Task: estimate the r2SCAN meta-GGA result for rhombohedral GeTe in R3m, no. 160 (polar rhombohedral structure, in compression along [10-10], other stresses relaxed).
Answer: distance between the Ge-Te neighbours that the load stretches most (at 0% compressive strain) 3.297 Å, distance between the Ge-Te neighbours that the load stretches most (at 0.8% compressive strain) 3.297 Å, distance between the Ge-Te neighbours that the load stretches most (at 2% compressive strain) 3.313 Å, distance between the Ge-Te neighbours that the load stretches most (at 4% compressive strain) 3.334 Å, distance between the Ge-Te neighbours that the load stretches most (at 6% compressive strain) 3.363 Å and distance between the Ge-Te neighbours that the load stretches most (at 8% compressive strain) 3.423 Å